| compound | space group | method | remark | formation energy referenced to the Fm-3m phases of TiN and InN [meV atom⁻¹] |
|---|---|---|---|---|
| TiIn3N4 | Pm-3m | DFT (LDA) | doubtful: the cell and its end members may not have kept one structure | 252.3 |